Pt2Sn3 in R-3c / MACE-MPA-0 (machine-learned potential) / energy relative to the P63/mmc structure: 42.21 meV/atom
TiO2 in P6222, initialized in the P6222 phase / SevenNet-0+D3(BJ) (machine-learned potential) / energy relative to the P63/mmc structure: -30.80 meV/atom
Mg2ZnAl in Amm2 / hybrid DFT (HSE06) (remark: doubtful: it includes the strain energy of another functional's geometry) / energy relative to the P63/mmc structure: -72.73 meV/atom
Sc2AsSb in P4/mmm / hybrid DFT (HSE06) (remark: doubtful: it includes the strain energy of another functional's geometry) / energy relative to the P63/mmc structure: 59.48 meV/atom
δ-HfN / revTPSS (remark: doubtful) / energy relative to the P63/mmc structure: -30.34 meV/atom
zinc-blende HgSe / PET-MAD-S 1.6 (machine-learned potential) / energy relative to the P63/mmc structure: -90.81 meV/atom
Re2GaC in P-6m2 / RPA@r2SCAN / energy relative to the P63/mmc structure: -143.8 meV/atom
Cu2Ag in I4/mmm / TM (remark: doubtful: it includes the strain energy of another functional's geometry) / energy relative to the P63/mmc structure: -119.2 meV/atom
CaCuAs in I41md / DFT (LDA) (remark: doubtful: it includes the strain energy of another functional's geometry) / energy relative to the P63/mmc structure: 60.54 meV/atom
γ′-TiNi3 / DFT (LDA) (remark: doubtful: it includes the strain energy of another functional's geometry) / energy relative to the P63/mmc structure: 18.37 meV/atom
Sc3Ga in I4/mmm / TPSS (remark: doubtful: it includes the strain energy of another functional's geometry) / energy relative to the P63/mmc structure: 52.85 meV/atom
V3Al in P4/mmm / PET-OMAD-S (machine-learned potential) / energy relative to the P63/mmc structure: -37.04 meV/atom
Zr2N2Te in Immm / hybrid DFT (HSE06) (remark: doubtful: it includes the strain energy of another functional's geometry) / energy relative to the P63/mmc structure: 22.89 meV/atom
cubic HgTe in F-43m / WC (remark: doubtful: it includes the strain energy of another functional's geometry) / energy relative to the P63/mmc structure: -143.6 meV/atom
epsilon-InSe / DFT (LDA) (remark: doubtful: it includes the strain energy of another functional's geometry) / energy relative to the P63/mmc structure: -0.82 meV/atom
CaHgGe in Pnma / SCAN (remark: doubtful: it includes the strain energy of another functional's geometry) / energy relative to the P63/mmc structure: 22.10 meV/atom
SrCl2 in P-3m1 / DFT (LDA) / energy relative to the P63/mmc structure: -25.69 meV/atom
YZnGa in P-6m2 / RPA@r2SCAN (remark: doubtful: it includes the strain energy of another functional's geometry) / energy relative to the P63/mmc structure: 14.85 meV/atom
HfSb in Cmcm / BEEF-vdW (remark: doubtful: it includes the strain energy of another functional's geometry) / energy relative to the P63/mmc structure: -127.5 meV/atom
CrN in P63mc / MACE-MPA-0 (machine-learned potential) / energy relative to the P63/mmc structure: -26.75 meV/atom
LaCu2Ga in R-3m / hybrid DFT (HSE06) (remark: doubtful: it includes the strain energy of another functional's geometry) / energy relative to the P63/mmc structure: -4.66 meV/atom
V2AlC in R3m / RPA@r2SCAN / energy relative to the P63/mmc structure: 17.39 meV/atom
CaH2 in Fm-3m / B3PW91 (remark: doubtful: it includes the strain energy of another functional's geometry) / energy relative to the P63/mmc structure: -49.49 meV/atom
PdTe in F-43m / RPA@r2SCAN / energy relative to the P63/mmc structure: 295.6 meV/atom